First-principles data

YCo₂Ge₂ (I4/mmm), Pd_Co, 1 out of 10 | LAK | mean density of states in a window of roughly ±0.4 eV centred on EF: 0.554 states/eV per atom